Simulation summary

With r2SCAN+rVV10, we obtain for the etch step (*Si)2(*SiCl)SiCl + NH3(g) → (*Si)2(*SiCl)Si(NH2) + HCl(g) (NH3 replacing Cl) on Si(100)-(2×1), with one Cl on each dimer atom (1.18 nm² cell) (remark: the saddle covers only a later part of the step) a zero-point correction to the activation barrier (from the start of the path) of -0.14 eV and a zero-point correction to the transition-state energy (relative to the separated reactants) of -0.02 eV. Calculations on the etch step (*O)2Si(CH3)2 + HF(g) → (*O)2SiF(CH3) + CH4(g) (HF replacing CH3) on a-SiO2 (4.1 Si-CH3/nm²) (at the silicon atom that originally has 1.64 and 1.65 Å Si-O bonds and 1.84 and 1.85 Å Si-C bonds, losing the 1.84 Å bond, 1.45 nm² per cell) with r2SCAN+rVV10 (remark: one patch of a glass that a learned potential made; one site of one small amorphous model) yield a zero-point correction to the activation barrier (from the adsorbed state) of -0.06 eV, a zero-point correction to the transition-state energy (relative to the separated reactants) of 0.01 eV and a zero-point correction to the adsorption energy before reaction of 0.06 eV.